Simulation summary

SnFeGe in Ima2 (spins alternating (001) planes) was studied in DFT-PBE, where its magnetic moment per atom equals 0.0 Bohr magnetons per atom.

VTi3Si2Ge2 in Pm (biaxial ε∥ = +2.4%, (010) plane) was studied in SevenNet-0 (machine-learned potential), where its elastic strain energy equals 6.686 meV per atom and its average of the two in-plane principal stresses (tension taken as positive) equals 2.821 GPa.

cubic perovskite PbSnO3 in Pm-3m was studied in rev-vdW-DF2, where its electron band mass equals 0.20 m_0.

Within DFT-PBEsol, Li4PbSiP4 in Amm2 is found to have an average volume per atom of 18 Å³/atom.

Within WC, Ti2MoN3 in P-3m1 (at 1.5 GPa) is found to have an electronic DOS in a window of about ±0.2 eV centered on the Fermi energy of 0.510 states/eV per atom.

Mn4Bi3As in P-6m2 (on the lattice of Mn4Sb3As) was studied in DFT-PBE, where its total density of states (TDOS) at EF equals 0.602 states/eV per atom, its spin polarisation near the Fermi level equals -2.17 % and its maximum spin magnetic moment on a single atom equals 3.083 μ_B.

Mg2Sn3O5 in R3m was studied in DFT-PBE, where its calculated Eg equals 0.0 eV.

Lu2CdS4 thiospinel was studied in PBE+D3(BJ), where its directionally averaged hole effective mass (harmonic mean) equals 0.445 m_0.

Within DFT-PBEsol, In3P2As in Cm (Cm ordering, 39% unlike pairs) is found to have a calculated Eg of 0.3 eV.

Within DFT-PBE, ordered Sn0.5Si0.5O2 in P2_1 is found to have an average volume per atom of 17 Å³/atom.

Within DFT-PBE, KSn2Cl5 in I4/mcm (at 1 GPa) is found to have an average volume per atom of 28 Å³/atom.

ordered Sb2Te0.5Se0.5 in P-3m1 (+2.25% uniaxial strain parallel to [0001]) was studied in DFT-PBEsol, where its average lateral strain equals -0.710 %.